Calculated properties

formula	symmetry	functional	avg. mh* [m_0]
LaSnSbO₆	P312	r2SCAN, averaged at 300 K	4.27